Calculated properties

Within ωB97X-D3(BJ), gaseous BiF⁻ (doublet, anion of: bismuth monofluoride) is found to have a d(Bi–F) of 2.121 angstrom.
gaseous BiF3 was studied in PBE0-D3(BJ), where its Bi-F bond length (central atom to ligand) equals 1.986 angstrom, its IAO charge on the central Bi equals 1.79 e and its QTAIM charge on the central Bi equals 2.06 e.